Computed values

An O atom (bonded to 1 In and 2 Ga; 2.94 Å from the defect) at an O vacancy (charge 0; the missing O was bonded to 1 In, 1 Ga and 2 Zn; nearest metals Ga at 1.7 Å, Zn at 1.7 Å, In at 2.6 Å, Zn at 2.8 Å and Ga at 3.7 Å) in amorphous InGaZnO4 (cooled at 3 K/ps) was studied in LAK on r2SCAN geometries (remark: such values missed their lab check; a learned potential made the glass), where its ¹⁷O quadrupole coupling constant (C_Q) equals 5.10 MHz.